r2SCAN+rVV10 run on MgHf3O in Pm-3m, (111) face finished: vacuum work function = 4.3 eV
r2SCAN+rVV10 run on K3BiTe3 in P213, (110) face finished: surface energy = 0.3 J m-2